Calculated properties

Crystal & System & Theory & Remark & Total energy relative to the AbA BcB configuration [meV per unit cell] & Interlayer distance between facing atomic planes [Å] & Electrostatic potential difference (vacuum above minus vacuum below) [mV] \\
\hline
a bilayer of MoSSe (S-Mo-Se from the bottom) on MoSSe (Se-Mo-S from the bottom) with its upper layer shifted 5/12 of the cell's long diagonal from AbA AbA stacking & at -4% biaxial strain, sites lettered from the bottom, anions in capitals, AbA BcB is at 1/3 & r2SCAN+rVV10 & not checked against measurements & 7.72 & 3.180 & -35.4 \\